Computed values

DFT-PBEsol predicts that Mg2SSe (P3m1, #156) (3 + 3 superlattice) has a volume of 24.3 Å³ per atom.